DFT-r2SCAN gives an O atom (bonded to 1 In, 1 Ga and 2 Zn; 3.23 Å from the defect) at an O vacancy (charge +2; the missing O was bonded to 1 In, 1 Ga and 2 Zn; nearest metals Zn at 2.0 Å, Ga at 2.1 Å, Zn at 2.1 Å, In at 2.9 Å and Zn at 3.1 Å) in amorphous InGaZnO4 of low density (4.75 g/cm³) (remark: such values missed their lab check; a learned potential made the glass) an electric quadrupole coupling constant C_Q of the O-17 nucleus of 3.80 MHz and an EFG tensor asymmetry of 0.81.